Calculated properties

crystal & symmetry & system & functional & remark & result \\
\hline
ordered Hf$_{0.5}$Zr$_{0.5}$O$_2$ & Pc & C–vacancy defect pair (C$_\text{O}$–V$_\text{O}$), polar orthorhombic phase, Hf and Zr in alternate (001) planes, charge +3, spin 1/2, on the O site with 1 Hf and 2 Zr at a mean 2.11 Å and the O site with 2 Hf and 1 Zr at a mean 2.11 Å, about C1 symmetry, nucleus: Zr with 7 O at 2.09 to 2.29 Å, 3.18 Å from the atom with the most spin & PBEsol on HSE06 geometries & the isotropic part lacks core polarization & b(⁹¹Zr) (axial hf coupling, A∥ = a + 2b) -3.32 MHz \\
amorphous InGaZnO4 of low density (5.53 g/cm³) & - & O atom (bonded to 2 In, 1 Ga and 1 Zn; 3.61 Å from the defect) at an O vacancy (charge +2; the missing O was bonded to 2 In and 1 Ga; nearest metals In at 2.4 Å, In at 2.5 Å, Ga at 2.9 Å, Ga at 3.0 Å and Zn at 3.1 Å) & DFT-r2SCAN & such values missed their lab check; a learned potential made the glass & NQCC C_Q for ¹⁷O 3.22 MHz; η$_Q$ 0.32 \\
dissociation of SiH$_3$OC(CH$_3$)(CHC(CH$_3$)(O))* into SiH$_2$OC(CH$_3$)(CHC(CH$_3$)(O))* and H* on Ru/Si-terminated RuSi(110) (CsCl structure) & - & - & harmonic transition-state theory on rev-vdW-DF2 & this method missed its lab check on barriers; it probably has a faster way to split & log10(k$_{rev}$/s⁻¹) at 300 °C, per site at unit coverages 10.1; log₁₀ of the surface reaction probability per collision from the gas phase at 300 °C 0.0 \\
O in place of one Si atom in the top plane of the Si-terminated hexagonal MoSi2(10-11) surface & - & O displaced from the lattice site after relaxation & rev-vdW-DF2 & this method missed its lab check on pure metals; metastable, as the impurity lies lower away from the site & E$_f$(O_Si) referenced to H$_2$O(g) − H$_2$(g) and solid Si 0.36 eV; impurity segregation energy, E(this site) − E(same site type 4.5 Å deep) -2.56 eV \\
Co(cyclo[CCHCHCHCH]) adsorbed on Si-terminated CoSi2(111) & - & - & rev-vdW-DF2 & this method missed its lab check & formation energy with Co(s), CH$_4$(g) and H$_2$(g) as reference states 4.91 eV \\
Si(100)-(2×1):H with one H per dimer atom & - & etch step (*Si)2(*SiH)SiBr + HBr(g) → (*Si)2SiBr2 + *SiH2 (HBr breaking the Si-Si dimer bond), simulation cell of 1.18 nm² & r2SCAN+rVV10 & - & zero-point energy correction to the reaction energy relative to the separated reactants 0.08 eV \\
bare Ru(0001) & - & ordered monolayer of the alkyne C20H38 (R-C≡CH → RCC* + ½ H2, R = octadecyl), 4.54 molecules per nm², 2 per cell & BEEF-vdW on rev-vdW-DF2 geometries & this kind of calculation missed its lab check; such changes were mostly too negative & Φ$_{coated}$ − Φ$_{uncoated}$ -1.21 eV \\
SiI$_2$OC(CH$_3$)(CHC(CH$_3$)(O))* → acac* + SiI$_2$* on Ni/Si-terminated NiSi(111) & - & acac: acetylacetonate & optB88-vdW//rev-vdW-DF2 & the same calculation in rev-vdW-DF2 missed its lab check & E$_{TS}$ − E$_{IS}$, with the adsorbed reactant as initial state 0.88 eV \\
aqueous PO(OH)$_2$-OSi(OH)$_3$ + H$_3$O⁺ reaction (acid hydrolysis of the P–O bond, cluster model of phosphosilicate glass) & - & 3 additional explicit H₂O, etchant at 1 mol L⁻¹, associative reaction path & ωB97M-V/C-PCM//B3LYP-D4 & this method missed its lab check; probably too high, as the hydronium must stay beside the bond & ΔG$_{RC}$ relative to isolated reactants (T = 25 °C) 17.8 kJ mol⁻¹; Gibbs free energy of the intermediate (adduct) relative to the separated reactants at 25 °C 105.2 kJ mol⁻¹; G(TS2) − ΣG(isolated reactants) for P–O bond breaking with 2 H transfers at 25 °C 120.4 kJ mol⁻¹; G(product complex) − G(separated reactants) at 25 °C 23.3 kJ mol⁻¹ \\
(0001)-oriented α-Al$_2$O$_3$ with its surface hydroxylated to 15.3 bridging OH per nm² & - & Si atom (in C4H12NSi; bonded to 2 H and N, and to O of the surface) of the adsorbed product of the step O-H* + SiH2(NHtBu)2 → O-SiH2(NHtBu)* + tBuNH2, surface coverage 0.73 nm⁻² & PBEsol ΔSCF on r2SCAN+rVV10 geometries & its lab check passed, but had no case like this; the product may have lower forms & Si 2p3/2 binding energy (referenced to the vacuum level of the adsorbate-free surface, calibrated to one measured line) 105.47 eV \\
Mo$_2$N (dimolybdenum nitride) & I4$_1$/amd & random substitution of molybdenum by aluminum, c = 6.2/100 per lattice site, or 9% relative to Mo sites only & r2SCAN on PBEsol geometries & the perfect host distorts too; even the perfect host changes shape in PBEsol, so it may not keep this structure & density of states at the Fermi level 0.50 states/(eV atom) \\
two-atom system of uncharged Kr and Tc in free space & - & lowest electronic state found, head-on collision, vs. center-of-mass energy & scalar-relativistic r2SCAN & not checked against measurements; r2SCAN's free Tc atom has a configuration that isn't the lowest in CCSD(T) & closest-approach distance at 1 eV 2.357 Å; closest-approach distance at 3 eV 2.059 Å; closest-approach distance at 10 eV 1.721 Å; closest-approach distance at 30 eV 1.445 Å; closest-approach distance at 100 eV 1.151 Å; closest-approach distance at 300 eV 0.901 Å \\
transition state in the aqueous cleavage of the Sn-O bond of Sn(OH)3-OSn(OH)3 (a cluster model of SnO2) by acid hydrolysis with H3O⁺ & - & 1 further explicit water, etchant at 1 mol/L, hydrolysis; at this point: Sn-O breaks & B3LYP-D4/C-PCM & - & Sn–O(leaving group) distance 3.219 Å; magnitude of the imaginary frequency ν‡ 61 1/cm \\
clean (111) surface of palladium & - & Mo atom (in ClMoO2; bonded to 2 O and Cl, and to 2 Pd of the surface) of the adsorbed product of the step MoO2Cl2 → MoO2Cl* + Cl*, surface coverage 0.95 nm⁻² & r2SCAN on r2SCAN+rVV10 geometries & the product may have lower forms & Bader charge on Mo in the ground state 2.13 e; QTAIM charge of Mo in the presence of the core hole, including the hole's charge 1.69 e; screening electrons gained by the adsorbate with the core hole (Bader count, which overstates charge transfer) 1.10 \\
formation of the CO⁺/Rh(NO)⁻ ion pair in electron collisions with free Rh(CO)(NO) molecules & - & - & r2SCAN-D4//ωB97X-D3(BJ) & not checked against measurements & thermochemical threshold E$_{th}$(0 K) 15.10 eV \\
HfO$_2$ (polar orthorhombic Pca2₁) doped with Sr on 3.12% of the cation sublattice and charge-balanced by vacancies on 1.56% of O sites & - & (111) film, biaxial strain ε = 0%, one quasi-random cation arrangement in a Hf$_{31}$SrO$_{63}$ cell & r2SCAN+rVV10 & not checked against measurements & mean static dielectric constant at fixed strain 21.0; κ along the surface normal of the film (static, fixed strain) 21.4; average high-frequency dielectric constant ε$_∞$ 4.68; clamped static relative permittivity along a (long axis) 18.9; low-frequency dielectric constant along [010], clamped cell 22.2; static k value along the polar c axis at fixed strain 22.0 \\
cassiterite (tin(IV) oxide) & - & N dopant on an O site (N$_\text{O}$), charge +2, spin 1/2, about C1 symmetry, nucleus: Sn with 5 O at 1.94 to 2.44 Å and 1 N at 2.06 Å, 2.06 Å from the atom with the most spin & DFT-HSE06 & this charge is never the stable one; the isotropic part lacks core polarization & ¹¹⁹Sn isotropic hyperfine parameter 333 MHz; ¹¹⁹Sn dipolar hyperfine coupling T (A∥ = a$_{iso}$ + 2T) 4.47 MHz \\
non-crystalline In–Ga–Zn oxide with [In]:[Ga]:[Zn] = 4:1:1 & - & O atom (bonded to 4 In; to 3 In without the defect; 3.63 Å from the defect) at interstitial H (charge -1; as a hydroxyl; nearest metals In at 2.4 Å, Zn at 2.6 Å, In at 2.8 Å, In at 2.8 Å and In at 3.1 Å) & DFT-r2SCAN & not checked against measurements; a learned potential made the glass; metals trap two of the electrons, and in HSE06 such forms are almost never as stable as charge +1; includes a lasting rearrangement of the glass; without the cell's charged background, about 0.2 eV higher per unit of positive charge; with the core hole its sign may differ & O 1s BE shift (initial state only) vs. mean O BE of the defect-free film -0.41 eV; O 1s binding energy shift without final-state effects, relative to the same atom in the absence of the defect 0.07 eV \\
non-crystalline In–Ga–Zn oxide with [In]:[Ga]:[Zn] = 4:2:3 & - & O atom (bonded to 2 In, 1 Ga and 1 Zn; 2.28 Å from the defect) at an O vacancy holding one H (charge -1; as H on metal; the missing O was bonded to 2 In and 2 Zn; nearest metals Zn at 1.8 Å, Zn at 1.9 Å, In at 2.1 Å, In at 2.5 Å and Zn at 3.6 Å) & DFT-r2SCAN & such values missed their lab check; a learned potential made the glass; it may ionize in a larger cell; metals trap two of the electrons, and in HSE06 such forms are almost never as stable as charge +1 & NQCC C_Q for ¹⁷O 1.19 MHz; η$_Q$ 0.15 \\
a-InGaO (In:Ga = 1:5) & - & In atom (bonded to 6 O; 3.74 Å from the defect) at interstitial H (charge +1; as a hydroxyl; nearest metals Ga at 2.3 Å, Ga at 2.4 Å, Ga at 2.5 Å, Ga at 2.8 Å and Ga at 3.4 Å) & LAK on r2SCAN geometries & such values missed their lab check, which had only other elements; a learned potential made the glass; includes a lasting rearrangement of the glass; the sign means little, as η is near 1 & nuclear quadrupole interaction constant C_Q(¹¹⁵In) 107 MHz \\
hydroxylated β-Ga2O3(010), with 5.8 terminal OH and 5.8 bridging OH per nm² & - & reaction O-H* + SnMe4 → O-SnMe3* + CH4 (first ligand exchange), 1.37 nm² cell & r2SCAN+rVV10 & - & q$_{Bader}$ of the reacting H atom at the TS 0.52 e; q$_{Bader}$ of the reacting Sn atom at the TS 1.79 e; q$_{Bader}$ of the reacting C atom at the TS -0.44 e \\
Si–N bond cleavage in SiH$_3$–NHSiH$_3$ (cluster model of H-rich nitride or polysilazane) by H$_3$PO$_4$ in aqueous solution & - & 3 additional explicit water molecules, 1 M etchant, direct pathway without adduct formation & B3LYP-D4/C-PCM & this method missed its lab check; ωB97M-V's Si-N barriers are far below those from measured etch rates & Gibbs free energy rise ΔG (25 °C, between the two barrier-defining points of ωB97M-V) 61.5 kJ mol⁻¹ \\
one Pd atom on free-standing monolayer InSe with one Se vacancy in the upper face & - & - & RPBE on r2SCAN+rVV10 geometries & not checked against measurements; a trap on the path costs more to leave; from below, a trap on the path costs more to leave & energy barrier for penetration through the sheet from above, measured from the landing site 1.54 eV; E$_b$(bottom→top) through the sheet, referenced to the landing site 0.22 eV \\
amorphous In-Zn oxide (In:Zn = 1:2) & - & O atom (bonded to 1 In and 3 Zn; 2.96 Å from the defect) at an O vacancy holding two H (charge +2; as one H on metal and a hydroxyl; the missing O was bonded to 2 In and 2 Zn; nearest metals Zn at 2.0 Å, In at 2.1 Å, In at 2.6 Å, Zn at 3.0 Å and Zn at 3.0 Å) & LAK on r2SCAN geometries & such values missed their lab check; a learned potential made the glass & NQCC C_Q for ¹⁷O -2.07 MHz \\
monoclinic hafnium(IV) oxide & - & S dopant on an O site (S$_\text{O}$), charge -1, spin 1/2, on the O site with 3 Hf at a mean 2.08 Å, about C1 symmetry, nucleus: Hf with 7 O at 2.06 to 2.27 Å, 3.13 Å from the atom with the most spin & PBEsol on HSE06 geometries & hardly checked against measurements for such a metal; the orbital term is left out, and may be large; the isotropic part lacks core polarization & isotropic hyperfine coupling constant of ¹⁷⁷Hf -12.3 MHz; ¹⁷⁷Hf anisotropic hyperfine parameter b (A∥ = a + 2b) 5.58 MHz \\
AlH(CH$_3$)$_2$Cl* → Al(CH$_3$)$_2$Cl* + H* on Al/Co-terminated CoAl(110) & - & - & r2SCAN+rVV10//rev-vdW-DF2 & the same calculation in rev-vdW-DF2 missed its lab check; the barrier may be too low, as DFT didn't follow the whole path; the slab's lower magnetic state isn't used & E$_{TS}$ − E$_{IS}$, with the adsorbed reactant as initial state 0.35 eV \\
free-standing (110) film of 10 cation layers cut from zinc blende (F-43m) ZnO & - & Miller indices referred to a 4.5 × 4.5 × 4.5 Å cell, clean surface & r2SCAN on r2SCAN+rVV10 geometries & not checked against measurements & E$_{surf}$ (mean of both faces) 1.16 J/m^2; total energy with respect to the bulk wurtzite structure (space group P63mc) 228.2 meV per cation; energy of the crystal that it was cut from relative to the bulk wurtzite (P63mc) phase 17.6 meV per cation; magnitude of the vacuum-level step across the film 0.00 eV \\
gas-phase dissociative ionization e⁻ + BH2(OEt) → BH2 + OEt⁺ (rearranged) + 2 e⁻ & - & - & r2SCAN-D4//ωB97X-D3(BJ) & not checked against measurements & thermochemical threshold E$_{th}$(0 K) 12.10 eV \\
rutile TiO2 with 1 Al for Ti and 1 interstitial H in 8 formula units & - & lowest arrangement found, (110) film clamped to the lattice of RuO2, space group P1, the ideal rutile cell's axes a ≤ b & DFT-PBEsol & not checked against measurements; undoped rutile TiO2 comes out much too soft; includes local shifts around the defects & mean Ti polar displacement along the a axis 0.016 Å; average polar shift of Ti in the b direction 0.024 Å; c component of the average Ti polar displacement 0.141 Å \\
gas-phase dissociative ionization e⁻ + AlMe3(NCMe) → AlMe3 + MeCN⁺ + 2 e⁻ & - & NCMe: acetonitrile & ωB97M-V//ωB97X-D3(BJ) & not checked against measurements & thermochemical threshold E$_{th}$(0 K) 12.57 eV \\
a-TiO$_2$ with an OH site density of 4.1 sites/nm² & - & reaction O-[C3H9Si]* + HfCl4 → O-HfCl3* + [C3H9Si]Cl at a full inhibitor layer of (dimethylamino)trimethylsilane (bound by SiMe3(NMe2) + H* → SiC3H9* + C2H7N; 3.4 per nm²), surface cell area 1.46 nm², p = 10 Pa & transition-state theory on rev-vdW-DF2//r2SCAN+rVV10 & not checked against measurements; from a constrained structure, not a true saddle; includes a rearrangement of the surface; one patch of a glass that a learned potential made; the top may be a constrained point on the way into the layer; with estimated vibrations & lg(k$_{rev}$/s⁻¹), T = 250 °C 2.1 \\
Al(110) surface carrying 6.7 adsorbed chlorine atoms per nm², with no termination before adsorption & - & reaction HCl(g) → Cl(surface) + 1/2 H2(g), surface area of 0.90 nm² per cell & RPBE//r2SCAN+rVV10 & r2SCAN+rVV10 missed its lab check & mean energy of reaction for building up this coverage from zero -1.10 eV \\